Mo4GaSe8 (F-43m) by PBEsol => total magnetic moment per atom 0.1 μB/atom